* O vacancy near the a-Al2O3/monolayer-WSe2 interface, d = 4.8 Å from interface 1 into a-Al2O3, local coordination 3 × Al: HISS (remark: one site in one model; one charge is only metastable; includes a wider rearrangement of the stack; a lower structure may be missing; the same calculation in HSE06 missed its lab check) E(+2/+1) − E_v, 1L-WSe2 1.99 eV
* interstitial O atom close to the interface of amorphous HfO2 with single-layer WSe2, 0.1 Å into the monolayer WSe2 from interface 1, bonded to 1 Hf + 1 Se at charge 0, bonded to 3 Hf at charge -2: r2SCAN+rVV10 (remark: one site in one model; one charge is only metastable; includes a wider rearrangement of the stack; the defect moves or rebonds away from this site; not converged with the cell's size; its depth differs with its charge; the same calculation in HSE06 missed its lab check) E(0/-2) − E_v, 1L-WSe2 -0.67 eV, E(-1/-2) − E_v, 1L-WSe2 -1.73 eV